{"compound": "monoclinic HfO2", "space_group": "P21/c", "system": "interstitial Mo, in the lowest form on its migration path", "method": "DFT (r2SCAN)", "remark": "a rival form or path lies close; the supercell may bias an open shell's anisotropy; not checked against measurements", "lowest principal elastic dipole moment at charge +2 and EF = Ev (positive sign: defect expands the lattice) [eV]": -3.4, "intermediate principal value of the force dipole tensor (elastic dipole, positive for dilation of the crystal) in the +2 charge state, EF at the valence band top [eV]": 14.4, "elastic dipole tensor, max. principal value (q = +2, EF at VBM, > 0 for expansion) [eV]": 22.6}